Simulation summary

## La5Rh2Pt2 [Cmce]
r²SCAN results
plasma energy: 2.15 eV
rms electron group velocity at EF: 2.98 ×10⁵ m/s
ρ·λ: 34.0 ×10⁻¹⁶ Ω m²
ħω_p,min: 1.63 eV
ωp,max: 2.54 eV
resistivity–mean free path product along the best axis: 26.3 ×10⁻¹⁶ Ω m²

## LaNiCu4 [P-6m2]
r²SCAN results
plasma energy: 4.03 eV
rms electron group velocity at EF: 4.49 ×10⁵ m/s
ρ·λ: 14.7 ×10⁻¹⁶ Ω m²
ħω_p,min: 3.30 eV
ωp,max: 5.18 eV
resistivity–mean free path product along the best axis: 9.62 ×10⁻¹⁶ Ω m²

## RbBeTiSe₃ [P2₁/m]
r2SCAN+rVV10 results
plasma energy: 0.72 eV
rms electron group velocity at EF: 1.65 ×10⁵ m/s
ρ·λ: 174 ×10⁻¹⁶ Ω m²
ħω_p,min: 0.17 eV
ωp,max: 1.14 eV
resistivity–mean free path product along the best axis: 81.1 ×10⁻¹⁶ Ω m²

## Mg2Ir2Ge [Immm]
r²SCAN results
plasma energy: 5.53 eV
rms electron group velocity at EF: 7.29 ×10⁵ m/s
ρ·λ: 12.5 ×10⁻¹⁶ Ω m²
ħω_p,min: 4.19 eV
ωp,max: 6.84 eV
resistivity–mean free path product along the best axis: 8.97 ×10⁻¹⁶ Ω m²

## Ca5Ir2Zn5 [C2/m]
r²SCAN results
plasma energy: 3.06 eV
rms electron group velocity at EF: 4.28 ×10⁵ m/s
ρ·λ: 25.3 ×10⁻¹⁶ Ω m²
ħω_p,min: 2.52 eV
ωp,max: 3.43 eV
resistivity–mean free path product along the best axis: 21.1 ×10⁻¹⁶ Ω m²

## Y₂CoIrAl₄ [Amm2]
r²SCAN results
plasma energy: 3.59 eV
rms electron group velocity at EF: 3.65 ×10⁵ m/s
ρ·λ: 15.0 ×10⁻¹⁶ Ω m²
ħω_p,min: 3.00 eV
ωp,max: 4.32 eV
resistivity–mean free path product along the best axis: 10.9 ×10⁻¹⁶ Ω m²

## NbCo₇ [Fm3̄m]
r²SCAN results
plasma energy: 3.69 eV
rms electron group velocity at EF: 2.88 ×10⁵ m/s
ρ·λ: 13.9 ×10⁻¹⁶ Ω m²
current spin polarization: -34 %

## Ta2Rh6B [Fm-3m]
r²SCAN results
plasma energy: 3.15 eV
rms electron group velocity at EF: 3.10 ×10⁵ m/s
ρ·λ: 16.5 ×10⁻¹⁶ Ω m²

## V₄ZnGeC₂ [P6̄m2]
r²SCAN results
plasma energy: 2.82 eV
rms electron group velocity at EF: 2.50 ×10⁵ m/s
ρ·λ: 18.1 ×10⁻¹⁶ Ω m²
ħω_p,min: 1.89 eV
ωp,max: 3.19 eV
resistivity–mean free path product along the best axis: 14.7 ×10⁻¹⁶ Ω m²

## NiCu [Cmmm]
r²SCAN results
plasma energy: 5.68 eV
rms electron group velocity at EF: 4.80 ×10⁵ m/s
ρ·λ: 7.75 ×10⁻¹⁶ Ω m²
ħω_p,min: 5.22 eV
ωp,max: 5.92 eV
resistivity–mean free path product along the best axis: 6.66 ×10⁻¹⁶ Ω m²

## CaMg₂Pt [Pnma]
r²SCAN results
plasma energy: 3.85 eV
rms electron group velocity at EF: 4.89 ×10⁵ m/s
ρ·λ: 17.3 ×10⁻¹⁶ Ω m²
ħω_p,min: 3.39 eV
ωp,max: 4.13 eV
resistivity–mean free path product along the best axis: 15.0 ×10⁻¹⁶ Ω m²

## GdMgCu [P6̄2m]
r²SCAN results
plasma energy: 3.13 eV
rms electron group velocity at EF: 3.28 ×10⁵ m/s
ρ·λ: 18.0 ×10⁻¹⁶ Ω m²
ħω_p,min: 2.39 eV
ωp,max: 4.24 eV
resistivity–mean free path product along the best axis: 10.5 ×10⁻¹⁶ Ω m²